Simulation summary

the gas-phase dissociation MgCp(tBu) → Mg(tBu) + Cp was studied in B2GP-PLYP-D3(BJ)//ωB97X-D3(BJ) (remark: not checked against measurements), where its bond dissociation energy D_0 equals 3.57 eV.